Relaxed structures from a DFT study of an O vacancy near the interface of ZrO2/SiO2 on Si(001)

They can include metastable forms and reference structures, such as a clean host or a free molecule. Learned potentials proposed many of the starting structures, and made any amorphous part.

A periodic cell (H4O129Si122Zr33), relaxed in HSE06:
288
Lattice="10.8885 0 0 0 10.8885 0 1.0815 -0.3679 38.1182" pbc="T T T"
O 8.308 8.174 0.143
O 2.843 2.746 0.189
Si 9.488 9.29 0.233
Si 4.003 3.886 0.332
Si 7.168 7.036 0.366
Si 1.97 7.052 0.381
Si 4.055 9.41 0.42
Si 1.571 1.762 0.454
Si 7.483 1.838 0.623
Si 9.157 3.6 0.642
Si 2.797 0.074 1.634
Si 0.217 8.157 1.556
Si 8.483 0.033 1.7
Si 5.644 2.814 1.697
Si 8.249 5.443 1.735
Si 2.995 5.487 1.749
Si 5.619 8.218 1.702
Si 0.08 2.795 1.886
Si 4.242 1.397 2.998
Si 9.735 6.813 2.985
Si 1.503 9.548 3.011
Si 7.019 9.589 3.025
Si 1.535 4.185 3.101
Si 4.334 6.838 3.121
Si 9.761 1.311 3.202
Si 6.908 4.161 3.154
Si 5.615 0.041 4.379
Si 8.326 2.741 4.431
Si 2.904 2.759 4.397
Si 0.172 5.518 4.443
Si 2.899 8.214 4.388
Si 8.375 8.189 4.369
Si 0.232 -0.034 4.506
Si 5.622 5.501 4.542
Si 1.583 1.39 5.804
Si 6.96 1.39 5.776
Si 4.233 4.105 5.811
Si 9.709 4.111 5.784
Si 1.544 6.869 5.78
Si 7.037 6.863 5.816
Si 9.709 9.515 5.803
Si 4.27 9.564 5.769
Si 8.339 0.022 7.116
Si 5.618 2.749 7.145
Si 11.079 2.748 7.143
Si 2.884 5.494 7.138
Si 5.641 8.213 7.15
Si 2.934 0.037 7.169
Si 8.371 5.469 7.173
Si 11.074 8.18 7.17
Si 4.297 1.398 8.536
Si 9.695 1.379 8.487
Si 1.542 4.134 8.502
Si 6.98 4.099 8.509
Si 4.272 6.828 8.501
Si 9.728 6.824 8.547
Si 1.553 9.546 8.509
Si 7.009 9.569 8.514
Si 11.037 -0.004 9.838
Si 2.935 2.803 9.848
Si 5.675 0.042 9.884
Si 8.329 2.724 9.867
Si 5.627 5.462 9.87
Si 11.08 5.459 9.899
Si 2.933 8.197 9.871
Si 8.349 8.195 9.887
Si 1.543 1.396 11.086
Si 9.669 4.098 11.215
Si 1.569 6.835 11.235
Si 6.971 6.829 11.234
Si 4.339 9.548 11.217
Si 7.01 1.374 11.305
Si 4.299 4.121 11.287
Si 9.69 9.552 11.279
Si 2.949 0.101 12.414
Si 11.046 2.668 12.454
Si 2.951 5.53 12.625
Si 8.32 5.475 12.593
Si 11.092 8.187 12.593
Si 8.315 -0.027 12.712
Si 5.659 2.745 12.674
Si 5.668 8.189 12.653
Si 1.519 4.052 13.732
Si 1.656 9.618 13.76
Si 4.261 1.324 13.944
Si 9.769 1.333 13.95
Si 9.716 6.828 13.95
Si 6.998 4.131 14.051
Si 4.247 6.924 14.077
Si 6.995 9.486 14.175
Si 2.611 2.529 15.093
Si 10.916 5.189 15.084
Si 0.548 0.193 15.182
Si 8.708 2.972 15.217
Si 3.27 8.786 15.231
Si 5.083 10.41 15.243
Si 5.845 5.772 15.352
Si 8.237 7.854 15.499
O 1.55 1.404 15.616
O 9.82 4.095 15.682
O 7.05 6.781 15.785
H 0.806 5.81 16.177
O 3.037 3.324 16.444
H 5.355 -0.047 16.644
O 8.17 2.204 16.557
O 11.204 10.264 16.587
O 2.489 8.671 16.7
O 5.139 5.406 16.774
O 8.907 8.089 16.991
Si 1.29 9.38 17.557
Si 2.586 3.388 17.996
O 6.481 3.545 17.961
Si 7.873 2.726 18.06
O 1.074 4.003 18.127
O 10.053 5.935 18.051
Si 5.322 4.647 18.18
Si 9.796 7.522 18.239
O 11.228 8.27 18.246
O 9.233 3.497 18.526
O 2.652 1.912 18.623
O 3.831 4.205 18.666
Si 10.508 4.512 18.697
O 1.978 10.272 18.717
O 7.5 1.519 19.042
O 5.938 5.56 19.369
Si 2.071 0.757 19.573
O 9.038 7.763 19.682
O 0.57 1.236 19.976
O 6.66 10.107 20.051
Si 7.548 0.564 20.332
O 10.716 4.73 20.275
O 9.133 0.237 20.535
O 2.951 0.582 20.913
Si 6.386 5.19 20.884
Si 10.4 1.007 21.147
O 7.833 4.543 21.155
Si 9.218 7.987 21.284
Zr 6.002 8.812 21.37
O 5.304 4.151 21.532
O 6.373 6.655 21.593
O 7.089 1.222 21.725
O 10.398 8.929 21.673
O 3.282 5.749 21.776
Zr 9.726 4.45 21.896
O 10.039 2.393 21.968
O 4.168 8.226 22.001
O 9.333 6.581 22.139
O 7.871 8.572 22.086
O 2.872 3.146 22.253
Si 3.918 4.357 22.301
O 1.579 7.676 22.262
O 11.049 0.261 22.436
Si 3.044 7.17 22.488
O 5.409 10.278 22.663
Zr 3.162 1.023 22.836
O 11.294 4.779 23.242
Zr 0.713 9.21 23.224
Zr 7.595 6.626 23.421
O 2.603 9.955 23.375
Zr 6.598 0.865 23.625
O 4.897 1.939 23.677
O 1.62 1.8 23.826
O 3.877 4.574 23.955
O 8.87 4.866 24.029
O 6.492 5.014 23.974
Zr 10.447 1.517 24.062
O 8.432 1.991 24.123
O 3.369 7.178 24.15
O 5.908 7.605 24.165
Zr 4.468 9.19 24.229
Zr 1.867 3.813 24.26
Zr 10.438 6.014 24.832
O 11.482 7.813 24.778
O 8.733 7.433 24.896
O 10.661 10.614 24.884
O 6.266 10.159 24.992
Zr 5.056 5.923 25.127
O 3.754 0.308 25.185
Zr 7.537 3.615 25.185
O 11.007 3.046 25.371
O 6.588 1.689 25.639
O 1.39 5.459 25.557
Zr 4.549 2.203 25.832
O 2.716 3.01 26.01
O 5.61 4.009 26.081
Zr 2.167 7.284 26.134
O 3.726 8.741 26.11
O 6.714 6.272 26.494
O 3.776 5.997 26.66
O 9.791 5.972 26.71
O 8.621 9.75 26.686
Zr 6.83 -0.23 26.881
Zr 8.325 7.569 26.913
O 1.495 0.771 27.046
O 1.315 9.105 26.998
Zr 3.067 10.45 27.013
Zr 10.543 10.412 26.969
O 7.993 3.733 27.091
O 9.939 1.446 27.24
Zr 0.924 2.701 27.261
O 4.712 0.91 27.478
O 6.454 8.868 27.72
Zr 6.517 4.913 28.063
O 10.03 7.909 28.139
O 1.894 6.799 28.166
O 7.245 1.146 28.338
O 10.403 3.902 28.364
O 2.233 3.692 28.503
Zr 8.889 2.476 28.628
O 4.906 3.682 28.623
Zr 3.396 5.403 28.658
O 8.073 6.172 28.696
Zr 10.009 5.871 28.867
O 2.988 9.56 28.911
O 5.207 6.406 29.031
O 10.747 10.28 29.037
Zr 0.95 8.499 29.082
Zr 5.568 1.833 29.396
O 7.282 3.458 29.617
Zr 5.75 8.397 29.581
O 11.693 1.806 29.655
O 5.38 10.537 29.873
O 3.672 1.475 30.062
O 11.143 6.942 30.276
Zr 2.266 2.891 30.392
O 9.171 1.755 30.491
O 2.853 5.1 30.547
O 7.421 8.345 30.494
Zr 3.48 10.315 30.694
Zr 10.776 0.408 30.876
O 9.469 4.651 30.915
O 1.44 9.322 30.967
O 4.45 8.532 31.153
O 9.829 9.106 31.376
O 5.75 2.657 31.461
Zr 7.82 3.31 31.655
O 0.944 3.717 31.818
Si 8.308 8.718 31.778
O 1.935 0.865 31.852
Si 10.477 4.531 32.146
Zr 11.371 7.955 32.195
O 3.401 3.435 32.29
O 2.509 7.181 32.489
O 7.673 10 32.522
O 7.278 4.96 32.62
Zr 2.312 5.173 32.574
O 9.974 0.485 32.725
O 8.418 7.379 32.697
Si 4.758 2.71 32.754
O 11.149 5.883 32.755
O 7.69 1.772 32.869
O 3.26 9.909 32.991
Si 8.438 0.389 33.209
Si 2.759 0.542 33.232
O 4.243 1.225 33.158
Zr 4.145 8.084 33.241
O 9.749 3.642 33.308
Si 7.331 6.355 33.447
O 5.879 7.101 33.385
O 11.189 8.752 34.005
O 5.33 3.46 34.08
O 2.645 5.266 34.514
O 1.921 0.821 34.55
O 8.186 0.163 34.805
Si 9.98 3.499 34.958
O 3.515 7.646 35.06
O 11.502 2.939 35.296
O 8.77 2.597 35.498
O 9.692 4.989 35.501
Si 8.561 6.193 35.525
O 9.377 7.589 35.466
Si 10.869 8.205 35.494
O 3.438 2.609 35.588
Si 5.051 2.905 35.596
Si 2.537 6.467 35.599
O 6.158 1.701 35.73
Si 1.93 1.992 35.675
Si 7.757 1.355 35.799
O 1.026 7.01 35.762
O 10.961 9.238 36.775
O 5.384 3.888 36.857
O 7.809 6.135 36.987
O 1.833 1.295 37.133
O 2.844 5.891 37.086
O 8.084 0.875 37.292
H 5.758 9.618 37.316
H 10.722 3.608 37.419
O 4.055 7.9 38.083

A periodic cell (H8O259Si244Zr66, charge +2), relaxed in HSE06:
577
Lattice="10.8885 10.8885 0 -10.8885 10.8885 0 1.0815 -0.3679 38.1182" pbc="T T T"
O -7.843 8.24 0.01
O -7.992 13.597 0.148
O -2.542 8.064 0.249
Si -1.354 20.058 0.248
Si -1.413 9.229 0.325
O 2.881 13.581 0.255
Si -6.849 14.752 0.286
Si 1.623 1.729 0.409
Si 2.01 7.034 0.387
Si 4.076 14.687 0.356
Si 2.049 17.905 0.406
Si -3.686 6.947 0.529
Si -6.75 9.37 0.471
Si 4.118 9.37 0.463
Si -1.707 3.516 0.645
Si 1.658 12.549 0.555
Si 7.524 12.608 0.586
Si -3.391 12.647 0.691
Si -3.759 17.76 0.667
Si -1.692 14.372 0.81
Si 0.261 8.115 1.592
Si -8.048 10.931 1.631
Si 0.28 18.979 1.589
Si 3.02 5.435 1.736
Si 8.464 10.784 1.713
Si 2.872 10.886 1.728
Si 5.71 13.602 1.71
Si -5.23 13.667 1.708
Si -2.575 5.34 1.815
Si -5.235 8.166 1.797
Si 5.649 8.228 1.835
Si -2.399 10.853 1.781
Si 3.057 16.308 1.757
Si 0.121 2.719 1.867
Si -2.572 16.211 1.933
Si 0.149 13.576 1.989
Si -1.094 6.748 3.021
Si -9.337 9.517 3.021
Si -6.619 12.246 3.013
Si 1.565 4.121 3.097
Si -3.843 9.529 3.108
Si 1.542 9.479 3.065
Si 4.308 12.231 3.052
Si 1.598 15.018 3.134
Si -1.092 17.667 3.062
Si -1.084 1.212 3.174
Si -3.94 4.063 3.191
Si -6.528 6.768 3.165
Si 4.356 6.752 3.157
Si 7.062 9.546 3.15
Si -1.092 12.107 3.276
Si -3.982 14.939 3.253
Si -2.512 2.648 4.44
Si -2.466 8.117 4.411
Si 2.935 8.145 4.433
Si -7.962 8.161 4.411
Si -5.253 10.891 4.416
Si -7.957 13.6 4.413
Si 2.958 13.596 4.441
Si 0.222 5.45 4.468
Si -10.618 10.799 4.522
Si 5.648 10.894 4.465
Si -2.526 13.543 4.497
Si 0.235 16.345 4.49
Si -2.461 19.02 4.452
Si -5.226 5.425 4.567
Si 0.275 10.775 4.569
Si -5.246 16.328 4.6
Si -1.139 4.04 5.79
Si 4.248 4.046 5.849
Si -3.816 6.792 5.838
Si 1.581 6.798 5.814
Si -1.141 9.44 5.849
Si -6.594 9.515 5.79
Si 4.3 9.503 5.812
Si -9.275 12.23 5.817
Si -3.904 12.209 5.828
Si 1.624 12.223 5.833
Si 7.017 12.23 5.828
Si -1.144 14.946 5.813
Si 1.586 17.715 5.817
Si -1.124 20.365 5.849
Si 4.28 14.94 5.852
Si -3.824 17.689 5.862
Si 0.226 2.695 7.166
Si -2.478 5.402 7.188
Si 2.915 5.436 7.181
Si 0.226 8.111 7.207
Si -5.214 8.159 7.162
Si 5.676 8.162 7.191
Si -2.515 10.844 7.151
Si -7.927 10.876 7.189
Si 2.969 10.873 7.205
Si 8.389 10.863 7.162
Si -5.244 13.585 7.176
Si 0.23 13.586 7.168
Si 5.666 13.591 7.185
Si -2.48 16.302 7.207
Si 2.93 16.338 7.168
Si 0.23 19.021 7.21
Si -1.152 1.34 8.522
Si -3.866 4.056 8.541
Si 1.568 4.08 8.53
Si -6.577 6.787 8.525
Si 4.304 6.776 8.529
Si -9.299 9.508 8.539
Si -3.853 9.511 8.534
Si 1.585 9.492 8.533
Si 7.049 9.523 8.539
Si -1.162 12.217 8.502
Si -3.881 14.937 8.53
Si 1.579 14.98 8.515
Si -1.13 6.761 8.569
Si -6.567 12.235 8.556
Si 4.338 12.236 8.559
Si -1.127 17.669 8.569
Si 2.965 2.752 9.871
Si -5.22 5.426 9.895
Si 0.223 5.408 9.927
Si 5.66 5.415 9.893
Si -2.509 8.143 9.903
Si -7.916 8.16 9.895
Si 2.966 8.15 9.896
Si 8.388 8.154 9.909
Si 0.182 10.837 9.852
Si 11.076 10.846 9.87
Si -5.184 10.88 9.9
Si 5.718 10.886 9.906
Si -2.531 13.563 9.879
Si 8.368 13.576 9.901
Si 2.974 13.652 9.86
Si 0.232 16.306 9.911
Si 1.577 1.356 11.116
Si 1.58 12.242 11.081
Si -1.188 4.066 11.246
Si 7.005 6.791 11.237
Si -6.518 9.512 11.24
Si 4.38 9.501 11.224
Si -1.19 14.948 11.203
Si 1.603 17.688 11.246
Si 4.328 4.074 11.299
Si -3.885 6.797 11.257
Si 1.598 6.791 11.253
Si -1.172 9.509 11.286
Si 9.723 9.516 11.299
Si -3.851 12.215 11.313
Si 7.045 12.225 11.324
Si 4.333 14.973 11.298
Si -7.906 10.953 12.444
Si 2.998 10.959 12.404
Si 0.184 13.516 12.43
Si 0.19 2.633 12.475
Si -2.531 5.459 12.618
Si 2.982 5.484 12.635
Si 0.231 8.152 12.602
Si -2.528 16.331 12.58
Si 2.986 16.388 12.631
Si 0.237 19.039 12.608
Si 5.704 8.145 12.659
Si -5.188 8.162 12.675
Si -2.546 10.821 12.722
Si 8.347 10.827 12.73
Si -5.199 13.589 12.683
Si 5.695 13.603 12.687
Si 1.545 4.026 13.748
Si 1.697 9.589 13.73
Si 1.535 14.908 13.695
Si -9.21 9.582 13.78
Si -1.086 12.192 13.93
Si 4.294 12.182 13.947
Si -1.149 17.682 13.947
Si -1.141 6.818 13.982
Si -6.597 12.188 13.969
Si 9.796 12.193 13.961
Si -3.849 14.99 14.021
Si -6.624 6.907 14.087
Si 4.283 6.874 14.073
Si 7.023 15.004 14.052
Si -3.866 9.463 14.194
Si 7.016 9.453 14.173
Si 2.628 2.5 15.109
Si 0.06 5.172 15.104
Si 0.589 11.06 15.142
Si 2.627 13.397 15.058
Si 0.063 16.044 15.067
Si 0.568 0.164 15.193
Si -2.151 2.966 15.204
Si 3.301 8.737 15.195
Si 5.106 10.374 15.244
Si -2.144 13.843 15.188
Si 5.889 5.717 15.343
Si -5.015 5.761 15.35
Si -7.594 8.767 15.256
Si -5.775 10.389 15.265
Si -2.629 7.843 15.535
Si 8.246 7.821 15.483
O 1.574 1.37 15.631
O 1.579 12.27 15.617
O -1.039 4.078 15.693
O -1.023 14.946 15.679
O 7.073 6.739 15.805
O -3.803 6.752 15.805
H 0.864 16.665 16.144
H 0.83 5.786 16.208
O 3.048 14.272 16.364
O 3.029 3.3 16.465
O 0.319 10.198 16.515
O -2.734 13.098 16.516
O 8.176 13.101 16.538
O 2.494 8.581 16.645
H 5.376 10.791 16.65
O 0.328 21.127 16.599
H -5.497 10.813 16.667
O 2.523 19.556 16.734
O 5.203 5.274 16.753
O 5.149 16.296 16.766
O -1.996 8.097 17.046
O -1.965 18.984 16.963
Si 1.302 9.318 17.473
Si 1.302 20.248 17.57
Si 2.599 14.299 17.913
Si 2.564 3.376 18.008
Si -2.988 13.561 18.038
Si 7.88 13.621 18.034
O 6.488 14.441 17.968
O -0.834 16.805 17.969
O 1.065 4.02 18.143
O -0.868 5.943 18.1
O -4.428 14.301 18.077
O 1.083 14.89 18.083
O 0.37 8.241 18.226
Si -5.562 15.447 18.182
Si 5.326 15.539 18.167
Si -1.079 18.389 18.192
O 0.357 19.122 18.24
Si -1.081 7.537 18.275
O -1.658 3.497 18.534
O 2.668 12.79 18.452
O -1.654 14.38 18.496
O 2.592 1.904 18.645
O 2.002 10.246 18.593
O 3.83 15.089 18.638
Si -0.377 15.394 18.626
O 3.825 4.172 18.677
Si -0.39 4.515 18.713
O -8.94 10.256 18.753
O -3.202 12.289 18.982
O 7.514 12.386 18.977
O 5.927 5.516 19.349
O -4.963 5.573 19.361
Si 2.082 11.64 19.387
Si -8.88 11.64 19.591
O -1.844 18.59 19.637
O -1.749 7.847 19.755
O 0.587 12.135 19.822
O 0.503 1.22 19.996
O -4.131 10.058 20.025
O 6.637 10.13 20.007
O -0.188 15.632 20.209
O -0.182 4.725 20.296
Si -3.232 11.392 20.305
Si 7.491 11.49 20.297
O -1.657 11.063 20.624
O 9.053 11.165 20.616
O 2.994 11.463 20.704
Si -4.525 5.2 20.875
O -8.009 11.489 20.942
Si -4.566 16.054 20.874
Si -0.357 11.883 21.085
Si -0.548 1.037 21.182
O -3.077 4.573 21.175
O -3.104 15.454 21.194
Si -1.654 18.856 21.226
Zr -4.901 8.8 21.315
Zr 5.982 8.81 21.293
Si -1.666 8.04 21.366
O 5.275 15.041 21.504
O 6.277 6.628 21.584
O -4.559 6.663 21.59
O -3.76 12.112 21.645
O 6.957 12.22 21.631
O -5.633 15.019 21.55
O -0.507 19.85 21.588
O 3.265 16.683 21.728
O 3.255 5.75 21.836
Zr -1.178 15.314 21.811
Zr -1.184 4.477 21.908
O -0.571 9.008 21.939
O -0.771 13.252 21.921
O -0.875 2.429 22.003
O 4.172 8.245 22.026
O -6.757 8.268 21.978
O 7.854 8.495 21.993
O -3.066 8.569 22.106
O 2.795 14.09 22.124
O -1.496 17.468 22.124
O -1.564 6.607 22.166
Si 3.869 15.273 22.224
O 1.532 18.572 22.238
O 2.799 3.178 22.303
O 1.623 7.771 22.305
O 0.53 11.233 22.302
Si 3.888 4.353 22.352
Si 3.067 7.186 22.53
O 10.973 11.175 22.479
Si 3.009 18.096 22.451
O 5.486 10.234 22.592
O -5.473 10.275 22.597
Zr 2.98 11.974 22.594
Zr -7.81 11.948 22.853
O 0.385 15.656 23.139
Zr 0.666 20.137 23.164
O 0.366 4.842 23.267
Zr 0.804 9.287 23.297
Zr -3.325 17.494 23.313
Zr -3.329 6.651 23.418
O -8.333 9.968 23.36
O 2.745 10.116 23.518
Zr -4.311 11.765 23.519
Zr 6.536 11.808 23.526
O -6.007 12.842 23.577
O 4.643 12.656 23.662
O 1.527 1.821 23.848
O 1.664 12.766 23.88
O 3.853 15.453 23.889
O -2.031 15.745 23.93
O 3.885 4.531 24.019
O -4.456 5.037 23.956
Zr -0.391 12.488 24.013
O -2.43 12.881 24.04
O -4.416 15.931 24.019
Zr -0.531 1.535 24.122
O -2.061 4.924 24.055
O 8.361 12.959 24.086
O 3.335 18.096 24.114
O 3.394 7.145 24.171
O -5.027 7.625 24.159
O 5.924 7.602 24.203
Zr -6.447 9.213 24.171
Zr 4.57 9.239 24.244
Zr 1.849 14.772 24.22
Zr 1.797 3.835 24.285
Zr -0.438 16.965 24.621
O 0.531 18.789 24.722
Zr -0.475 6.078 24.834
O 0.587 7.895 24.846
O 6.59 10.183 24.774
O -0.167 10.679 24.789
O -2.189 18.307 24.783
O -2.177 7.477 24.877
O -4.671 10.198 24.926
O 10.466 10.593 24.902
O -7.2 11.297 25.11
Zr -3.324 14.491 25.076
Zr 4.985 16.845 25.104
Zr 5.028 5.972 25.154
Zr 7.478 14.571 25.157
O 0.102 13.978 25.339
O 0.058 3.084 25.393
O 1.376 16.447 25.4
O -4.311 12.624 25.525
O 6.477 12.673 25.542
O 1.368 5.494 25.578
O 4.386 10.965 25.601
Zr -6.36 13.174 25.718
Zr 4.448 13.168 25.793
O 2.684 3.021 26.009
O 3.596 8.712 26.047
O 2.66 14.026 26.002
O -7.233 8.841 26.058
O 5.508 14.94 26.082
O -5.224 14.953 26.139
Zr 2.095 18.272 26.081
Zr 2.123 7.314 26.213
O -4.217 6.326 26.453
O -1.017 16.928 26.545
O -2.198 9.802 26.556
O 3.709 17.012 26.643
O -1.13 6.027 26.712
O 6.586 6.486 26.661
Zr 6.477 10.846 26.71
O 3.819 6.086 26.767
Zr 8.377 7.539 26.779
Zr -3.974 10.689 26.756
Zr -2.571 7.631 26.881
O 8.258 9.661 26.854
Zr 10.287 10.321 26.937
Zr -0.25 10.436 26.883
Zr -7.919 10.574 26.926
O 1.265 20.09 26.943
O 1.357 0.799 26.991
O 1.65 11.656 26.978
O -2.828 14.681 26.972
O -2.977 3.818 27.068
O 1.356 9.142 27.12
O -0.869 12.356 27.126
Zr 3.213 10.347 27.217
O 9.787 12.287 27.157
Zr 0.879 2.725 27.286
Zr 1.004 13.573 27.256
O -6.25 11.953 27.399
O 4.569 12.197 27.604
O -4.345 8.934 27.662
O 5.393 9.495 27.793
O -0.82 18.986 27.889
Zr -4.259 15.769 27.986
Zr -4.418 5.047 28.058
O -0.898 7.966 28.124
O 1.685 17.696 28.071
O -3.643 12.054 28.211
O 7.116 12.104 28.246
O -0.566 3.921 28.325
O 1.893 6.889 28.255
O 2.23 3.797 28.44
O -0.499 14.857 28.352
Zr -1.959 13.369 28.485
Zr 8.77 13.372 28.504
O 2.193 14.713 28.467
Zr 3.349 16.41 28.645
Zr -0.667 16.868 28.616
O -2.639 17.044 28.587
O 4.922 3.939 28.703
Zr 3.368 5.421 28.674
O -2.877 6.27 28.708
O 4.842 14.856 28.705
Zr -0.952 5.884 28.887
O -8.017 9.669 28.887
O -5.742 6.591 28.979
O -0.284 10.374 28.962
O 10.598 10.358 29.026
Zr 0.915 19.521 29.031
Zr 0.796 8.542 29.176
O 2.785 9.815 29.193
Zr -5.348 12.71 29.3
Zr 5.511 12.936 29.369
O -3.594 14.307 29.424
O 0.837 1.926 29.494
Zr -5.152 8.507 29.505
O 0.792 12.828 29.522
O 7.222 14.388 29.576
Zr 5.686 8.881 29.665
O 5.344 6.578 29.806
O -5.562 10.636 29.755
O -7.265 12.449 29.953
O 7.576 8.885 30.095
O 5.35 10.891 30.114
O 3.594 12.645 30.107
O 0.166 18 30.156
O 0.068 6.997 30.287
Zr 2.262 3.008 30.377
O -1.763 12.731 30.371
O 9.182 12.77 30.401
Zr 2.162 14.01 30.419
O 2.674 5.168 30.485
O 2.694 16.126 30.503
O -3.589 8.509 30.596
Zr -7.447 10.427 30.638
Zr -0.111 11.415 30.722
Zr 10.818 11.448 30.709
Zr 3.468 10.686 30.834
O -1.401 4.65 30.934
O 1.152 20.38 30.94
O -6.477 8.656 31.058
O 0.75 9.441 31.067
O 4.361 8.856 31.194
Si 5.742 6.23 31.415
O -5.109 13.275 31.367
Zr -3.082 14.194 31.441
O -1.487 15.452 31.403
O 5.788 13.499 31.478
Zr 7.851 14.17 31.587
O -4.301 15.803 31.621
Si 7.811 8.569 31.687
O 1.899 0.989 31.769
O 1.771 11.915 31.831
O 0.995 3.737 31.871
O 6.576 7.529 31.999
O 0.998 14.688 32.026
O -1.635 18.915 32.034
O 3.515 3.524 32.139
Si -0.383 4.538 32.169
Si -3.291 8.619 32.178
O 3.477 14.445 32.225
Zr 0.336 18.908 32.206
O -3.829 5.015 32.285
O 4.429 6.265 32.399
O -1.876 7.963 32.434
Zr 0.095 7.981 32.358
O 9.833 10.951 32.385
O -1.073 11.06 32.444
O 2.45 18.251 32.423
O 2.165 7.387 32.475
O 7.431 9.908 32.515
Si -0.333 15.489 32.5
Zr 2.411 5.311 32.554
Si -6.095 13.581 32.644
O -3.499 10.138 32.691
Si 4.739 13.595 32.709
Zr 2.522 16.228 32.651
O 0.235 5.884 32.794
O 7.799 12.588 32.775
O 0.363 16.923 32.788
O -4.471 7.721 32.947
O -7.729 9.959 32.866
O -2.986 12.832 32.857
O 2.938 10.001 32.953
O 4.068 12.123 33.019
Zr -6.777 8.111 33.135
Zr 3.799 8.143 33.12
Si 8.376 11.118 33.075
O -6.709 12.145 33.092
O 4.714 16.93 33.11
Si -2.479 11.335 33.178
Si -8.193 11.481 33.159
Si 2.536 11.537 33.239
O -1.153 3.623 33.296
Si -4.533 6.043 33.277
O -0.874 14.835 33.865
O -5.486 14.302 33.978
O 0.334 19.818 34.016
O 5.366 14.218 34.078
O 0.194 8.811 34.155
O 1.875 0.882 34.484
O 2.541 5.29 34.517
O 1.777 11.825 34.585
O 2.425 16.236 34.609
O -3.734 5.955 34.695
O 8.289 10.955 34.702
O -2.469 11.271 34.802
Si -0.904 3.477 34.946
O 3.462 7.653 35.01
O 3.566 18.597 35.013
O 0.642 2.987 35.296
Si -0.694 14.544 35.44
O -1.423 18.455 35.43
O 3.503 2.603 35.517
O -1.319 4.929 35.505
O -1.639 7.484 35.486
O 8.845 13.371 35.47
Si -5.762 13.805 35.524
Si 0.028 19.27 35.471
Si 1.971 2.032 35.633
Si 2.471 6.487 35.603
Si -0.151 8.161 35.581
O 3.548 13.345 35.641
Si 5.152 13.658 35.607
Si 2.556 17.472 35.631
Si -2.445 6.098 35.688
Si 7.858 12.114 35.74
O 6.253 12.451 35.679
O -4.59 12.664 35.703
O 0.778 13.88 35.711
O 0.955 7.005 35.822
Si 2.019 12.83 35.842
O -1.998 13.674 35.83
Si -2.984 12.366 35.869
O 1.113 18.164 35.9
O -0.806 15.996 36.191
Si -1.616 17.325 36.536
O -5.488 14.781 36.813
O -0.059 20.219 36.821
O -0.056 9.19 36.855
O 5.485 14.63 36.873
O 1.895 1.298 37.077
O 2.85 5.921 37.076
O 2.892 16.825 37.081
O -3.07 6.02 37.182
O 8.171 11.632 37.24
O 1.98 11.985 37.217
O -3.052 16.959 37.206
O -2.753 11.731 37.327
H -0.166 3.56 37.424
H -5.02 9.56 37.373
H 5.855 9.582 37.38
H -0.041 14.407 37.647
O -1.256 18.228 38.026
O 4.143 7.852 38.107
